When Zr4NbC4 (space group I4/m) is calculated with DFT (r2SCAN), the theoretical density is 6.62 g/cm^3, the formation energy with respect to competing phases is 64 meV atom⁻¹, the cohesive energy is 7.48 eV/atom and the density of states at the Fermi energy is 0.48 per eV per atom.